Calculated properties

WMoS$_3$Se in P3m1, No. 156 (+3% uniaxial strain along [1-100], other dimensions held) was studied in PBE+D3(BJ) (remark: doubtful), where its mean electron effective mass equals 0.62 electron masses.